Computed values

According to r²SCAN, a Ga dangling bond (backed by three N) with added Cl near the interface of SiO2 on the polar faces of GaN (0.6 Å into the GaN from interface 1, the Ga face, (0001), of GaN against SiO2) (remark: one site in one model; one charge is only metastable; a lower structure may be missing; the passivant doesn't stay bonded at the defect; the defect moves or rebonds away from this site; the same calculation in HSE06 missed its lab check) has a Fermi level position above the GaN VBM where the stable charge state changes between 0 and -1 of 2.82 eV.
At the HISS level, an interface-adjacent O interstitial in the Al2SiO5/GaN(0001) heterostructure (1.3 Å into the amorphous Al2SiO5 from interface 2, the N face, (000-1), of GaN against Al2SiO5, bonded to 2 Al + 1 Si at charge +2, bonded to 3 Al at charge -2) (remark: one site in one model; one charge is only metastable; the glass itself may hold the carrier; the defect moves or rebonds away from this site; the same calculation in HSE06 missed its lab check) shows a Fermi level position above the GaN VBM where the stable charge state changes between +2 and +1 of -0.32 eV.
At the HSE level, an N dangling bond (backed by three Ga) near the interface of Si3N4 on GaN(1-100) (1.1 angstroms inside the GaN from interface 2) (remark: one site in one model; this method failed its lab check on Si and SiC) shows a Fermi level position above the GaN VBM where the stable charge state changes between 0 and -1 of 1.56 eV, a depth of the (0/-1) level below the GaN conduction band minimum of 1.65 eV, an E(0/-1) − EV, with EV of amorphous Si3N4 of 0.55 eV and an EC − Et (0/-1, a-Si3N4) of 3.89 eV.
At the r²SCAN level, C on Ga's site with added H near the interface of Al2O3 on GaN(0001) (1.3 Å into the GaN from interface 1, the Ga face, (0001), of GaN against Al2O3) (remark: one site in one model; the passivant doesn't stay bonded at the defect; its depth differs with its charge; the same calculation in HSE06 missed its lab check) shows a Fermi level position above the GaN VBM where the stable charge state changes between +2 and 0 of 1.18 eV.
According to HSE, an interface-adjacent H interstitial in the HfO2/GaN(0001) heterostructure (4.6 Å into the amorphous HfO2 from interface 2, the N face, (000-1), of GaN against HfO2, bonded to 1 O at charge +1, bonded to 3 Hf at charge -1) (remark: one site in one model; a metastable level; the H stays a proton, with its electrons on the stack's own atoms; this method missed its lab check) has a Fermi level position above the GaN VBM where the stable charge state changes between 0 and -1 of 1.57 eV, a depth of the (0/-1) level below the GaN conduction band minimum of 1.64 eV, an E(0/-1) − EV, with EV of amorphous HfO2 of 2.49 eV and an EC − Et (0/-1, a-HfO2) of 3.07 eV.
According to HSE, a vacant Al site close to the coherent, pseudomorphic Al0.25Ga0.75N/GaN(0001) interface (6.1 Å into the Al0.25Ga0.75N from interface 2, the N face, (000-1), of GaN against Al0.25Ga0.75N, at a site bonded to 4 N) (remark: one site in one model; this method missed its lab check) has a Fermi level position above the GaN VBM where the stable charge state changes between 0 and -1 of 1.35 eV, a depth of the (0/-1) level below the GaN conduction band minimum of 1.86 eV, a Fermi level position above the Al0.25Ga0.75N VBM where the stable charge state changes between 0 and -1 of 1.62 eV, a depth of the (0/-1) level below the Al0.25Ga0.75N conduction band minimum of 2.09 eV, a Fermi level position above the GaN VBM where the stable charge state changes between -1 and -2 of 1.75 eV and a depth of the (-1/-2) level below the GaN conduction band minimum of 1.46 eV.
According to TASK, gallium vacancy in the vicinity of the interface between a pseudomorphic Al0.5Ga0.5N layer and GaN(0001) (1.0 Å into the Al0.5Ga0.5N from interface 2, the N face, (000-1), of GaN against Al0.5Ga0.5N, at a site bonded to 4 N) (remark: one site in one model; one charge is only metastable; the defect moves or rebonds away from this site; a broken-symmetry spin state; the same calculation in HSE06 missed its lab check) has a Fermi level position above the GaN VBM where the stable charge state changes between +2 and +1 of -0.68 eV.